DFT results

formula; space group; case; method; remark; net magnetic moment of the simulation cell (spin only) [μB]; maximum spin magnetic moment on a single atom [μB]
rhombohedral NbLiO₃; R3c; nickel-on-lithium substitution, 1 in 8; SCAN+rVV10; doubtful: the moment doesn't fit the electron count, so bands are partly filled on this k-mesh; 1.528; 1.564
SnTeS₄; Pmn2₁; indium-on-tellurium substitution, 1 in 4; rVV10; doubtful: the moment doesn't fit the electron count, so bands are partly filled on this k-mesh; 0.550; 0.060